Task: estimate the r²SCAN result for Na₂MgCrH₆ in P4/mmm.
Answer: CIE L* 29, a* 10, b* -5 and metric chroma C*_ab 11